Calculated properties

## AlTaB (C2/c), B-site Cl (ClB), substituted fraction x = 1/10
HSE06 hybrid DFT results
remark: doubtful: it includes the strain energy of another functional's geometry
energy of substitution: 6.47 eV

## karrooite (magnesium dititanate), O-site Se (SeO) (next to 1 Mg and 3 Ti), substituted fraction x = 1/30
DFT (PBEsol) results
energy of substitution: 5.86 eV